First-principles data

Calculations on MoS2 on BiI3 with r²SCAN+rVV10 with HSE06 band edges yield a conduction band offset of the top layer with respect to the bottom layer of 0.491 eV.

With r²SCAN+rVV10 with HSE06 band edges, we obtain for the 2D heterostructure SnSe<sub>2</sub>/TeO<sub>2</sub> a conduction band offset of the top layer with respect to the bottom layer of -2.080 eV.